Simulation summary

| formula | case | theory | remark | result |
|---|---|---|---|---|
| *CCN → *C2 + *N over Ru(10-15) | - | optB88-vdW//rev-vdW-DF2 | not checked against measurements | surface reaction energy ΔE, each adsorbate in its own cell -0.89 eV |
| bare Mo(110) slab | reaction Hthd → C11H19O2* + H* (by C-H scission; Hthd = 2,2,6,6-tetramethyl-3,5-heptanedione (enol)), surface cell area 1.54 nm² | optB88-vdW//r2SCAN+rVV10 | not checked against measurements | ΔE, separated reactants → adsorbed products, annealed surface -2.83 eV |
| cyclo[CCH2CH2CHCCHCH2CH]* + * → cyclo[CCCH2CH2CCHCH2CH]* + H* over Ir(111) | - | RPBE//rev-vdW-DF2 | not checked against measurements | surface reaction energy ΔE, each adsorbate in its own cell -0.27 eV |
| bare W(110) slab | reaction AlMe2(OiPr) → AlC4H10O* + CH3* (AlMe2(OiPr) = isopropoxodimethylaluminium), surface cell area 1.13 nm² | rev-vdW-DF2//r2SCAN+rVV10 | not checked against measurements | ΔE, separated reactants → adsorbed products, annealed surface -2.96 eV |
| the reaction CCHCH2CCCH2CHC* + O* → CCHCH2CCCHCHC* + OH* on Rh(211) | - | r2SCAN+rVV10//rev-vdW-DF2 | not checked against measurements; the slab's lower magnetic state isn't used | surface reaction energy ΔE, each adsorbate in its own cell -0.75 eV |
| amorphous Al2O3 with 7.2 OH/nm² | reaction TiCl4 → TiCl3* + Cl*, surface cell area 1.11 nm² | ωB97M-V//r2SCAN+rVV10 | not checked against measurements; one patch of a glass that a learned potential made; other bonds change too; the slab has a lower form | reaction energy before product desorption, relative to the separated reactants -1.46 eV |
| the reaction Mo(NH2)(HF)F2* → Mo(NH2)F2* + HF* on Mo/N-terminated β-Mo2N(001) | - | r2SCAN+rVV10//rev-vdW-DF2 | this method puts whole depositions too far uphill | surface reaction energy ΔE, each adsorbate in its own cell -0.11 eV |
| densified amorphous SiO2 | reaction Si-O + HF → Si-F + H-O of one molecule with one Si-O bond, at one 1.62 Å bond picked as typical, with the attacked Si bonded to 4 O, and the leaving O to 2 Si at an angle of 139° to the bond | r2SCAN+rVV10 | this method missed its lab check on reaction energies; the glass is a bond-switching model; the attacked bond doesn't fully break | reaction energy ΔE referenced to the isolated molecule and the bare glass, negative if favorable 0.56 eV |